near-interface In_Hf in an a-HfO₂/a-InGaZnO₄ stack, 2.1 Å into the amorphous HfO2 from interface 1, at a site bonded to 7 O; r2SCAN meta-GGA (remark: one site in one model; a metastable level in HSE06; involves a charge at which the stack's own anions bond to each other; the same calculation in HSE06 missed its lab check); +1/0 CTL referenced to the VBM of amorphous InGaZnO₄ 0.86 eV
O_i near the a-SiO₂/a-InGaZnO₄ interface, 4.7 Å into the amorphous InGaZnO4 from interface 1, bonded to 1 Ga + 1 In + 1 O at charge +2, bonded to 2 Ga + 2 In at charge -2; r2SCAN meta-GGA (remark: one site in one model; a metastable level in HSE06; the glass itself may hold the carrier; includes a wider rearrangement of the stack; the defect moves or rebonds away from this site; not converged with the cell's size; the same calculation in HSE06 missed its lab check); 0/-1 CTL referenced to the VBM of amorphous InGaZnO₄ 1.28 eV
near-interface N_O in an a-Al₂O₃/a-InGaZnO₄ stack, 1.8 Å into the amorphous InGaZnO4 from interface 2, at a site bonded to 2 In + 2 Zn; HISS (remark: one site in one model; a metastable level in HSE06; the same calculation in HSE06 missed its lab check); +1/0 CTL referenced to the VBM of amorphous InGaZnO₄ 1.94 eV; 0/-1 CTL referenced to the VBM of amorphous InGaZnO₄ 2.28 eV